Simulation summary

crystal & case & theory & remark & mean ICOHP per O-Ta bond, added O with 2 Ta neighbors [eV] & mean ICOBI per O–Ta bond, added O with 2 Ta neighbors \\
\hline
initially bare cubic TaN(100), after adsorbing 5.2 O per nm² & 0.77 nm² cell & r2SCAN+rVV10 & a rebuilt layer, which a real surface needn't reach; from a provisional projection; the starting surface has a lower form & -7.11 & 0.91 \\